Within LAK ΔSCF on r²SCAN geometries, a Hf atom (bonded to 7 O at 2.04 to 2.27 Å; bonded to the added O; 3.2 Å into the amorphous HfO2 from the electrode's outer plane) at interstitial O (1.5 Å into the amorphous HfO2 from the electrode's outer plane) in a stack of amorphous HfO2 between TiN(001) electrodes with 5.2 more O per nm² (remark: atoms' shifts narrowly missed their lab check; one small model of the interface; the stack has a lower, rebuilt form; includes a wider rearrangement of the stack; atoms move off their sites; the oxide's binding energies are probably too high) is found to have a difference of the Hf 4f binding energy from that of gaseous HfF4 (the solid's counted from the Fermi level, and the gas's from the vacuum level) of -8.90 eV. Al2O3 [R-3c] (corundum-type structure, in biaxial tension in (0001), equal strains in the plane, free along its normal) was studied in DFT-r2SCAN (remark: past the first instability in r2SCAN), where its in-plane normal stress (along [2-1-10], at the highest stress, positive in tension) equals 55.4 GPa, its in-plane normal stress (perpendicular to [2-1-10] in the plane, at the highest stress, positive in tension) equals 55.4 GPa, its shortest Al-O distance (among the unstrained crystal's neighbours, at the highest stress) equals 2.05 Å and its longest Al-O distance (among the unstrained crystal's neighbours, at the highest stress) equals 2.16 Å.